Calculated properties

Y2(CN2)3 (R-3c); r2SCAN shifted to the HSE06 gap; direct-transition absorption onset at α = 1 × 10⁴ cm⁻¹ 5.32 eV; calculated onset–gap separation (E_onset − E_gap) 0.09 eV; direct-transition absorption onset at α = 10 × 10⁴ cm⁻¹ 5.32 eV; optical absorption coefficient for vertical transitions at a wavelength of 589 nm 0.00 per μm; theoretical maximum power conversion efficiency of a 0.5 μm thick solar cell from direct absorption 0.0 %
SrBPO5 (P3121); r2SCAN shifted to the HSE06 gap; direct-transition absorption onset at α = 1 × 10⁴ cm⁻¹ 8.77 eV; calculated onset–gap separation (E_onset − E_gap) 1.34 eV; direct-transition absorption onset at α = 10 × 10⁴ cm⁻¹ 9.39 eV; optical absorption coefficient for vertical transitions at a wavelength of 589 nm 0.00 per μm; theoretical maximum power conversion efficiency of a 0.5 μm thick solar cell from direct absorption 0.0 %
lithium yttrium bromide (C2, No. 5); r2SCAN+rVV10 shifted to the HSE06 gap; direct-transition absorption onset at α = 1 × 10⁴ cm⁻¹ 5.58 eV; calculated onset–gap separation (E_onset − E_gap) 0.25 eV; direct-transition absorption onset at α = 10 × 10⁴ cm⁻¹ 5.75 eV; optical absorption coefficient for vertical transitions at a wavelength of 589 nm 0.00 per μm; theoretical maximum power conversion efficiency of a 0.5 μm thick solar cell from direct absorption 0.0 %
MgCl2·12H2O (P2_1/c, No. 14); r2SCAN+rVV10 shifted to the HSE06 gap; direct-transition absorption onset at α = 1 × 10⁴ cm⁻¹ 7.05 eV; calculated onset–gap separation (E_onset − E_gap) 0.11 eV; direct-transition absorption onset at α = 10 × 10⁴ cm⁻¹ 7.84 eV; optical absorption coefficient for vertical transitions at a wavelength of 589 nm 0.00 per μm; theoretical maximum power conversion efficiency of a 0.5 μm thick solar cell from direct absorption 0.0 %
NaMnInF6 (P4_2nm, No. 102); r2SCAN+U shifted to the HSE06 gap; direct-transition absorption onset at α = 1 × 10⁴ cm⁻¹ 4.99 eV; calculated onset–gap separation (E_onset − E_gap) 0.77 eV; direct-transition absorption onset at α = 10 × 10⁴ cm⁻¹ 6.06 eV; optical absorption coefficient for vertical transitions at a wavelength of 589 nm 0.00 per μm; theoretical maximum power conversion efficiency of a 0.5 μm thick solar cell from direct absorption 0.0 %
CoSeO3·H2O (P2_1/c, No. 14); r2SCAN+U+rVV10 shifted to the HSE06 gap; direct-transition absorption onset at α = 1 × 10⁴ cm⁻¹ 4.78 eV; calculated onset–gap separation (E_onset − E_gap) 0.11 eV; direct-transition absorption onset at α = 10 × 10⁴ cm⁻¹ 5.56 eV; optical absorption coefficient for vertical transitions at a wavelength of 589 nm 0.00 per μm; theoretical maximum power conversion efficiency of a 0.5 μm thick solar cell from direct absorption 0.0 %
RbInI3 (P-1, No. 2); r2SCAN+rVV10 shifted to the HSE06 gap; direct-transition absorption onset at α = 1 × 10⁴ cm⁻¹ 2.95 eV; calculated onset–gap separation (E_onset − E_gap) 0.02 eV; direct-transition absorption onset at α = 10 × 10⁴ cm⁻¹ 3.30 eV; optical absorption coefficient for vertical transitions at a wavelength of 589 nm 0.00 per μm; theoretical maximum power conversion efficiency of a 0.5 μm thick solar cell from direct absorption 5.1 %
C16H18NO3P (P-1, No. 2); r2SCAN+rVV10 shifted to the HSE06 gap; direct-transition absorption onset at α = 1 × 10⁴ cm⁻¹ 5.13 eV; calculated onset–gap separation (E_onset − E_gap) 0.01 eV; direct-transition absorption onset at α = 10 × 10⁴ cm⁻¹ 5.30 eV; optical absorption coefficient for vertical transitions at a wavelength of 589 nm 0.00 per μm; theoretical maximum power conversion efficiency of a 0.5 μm thick solar cell from direct absorption 0.0 %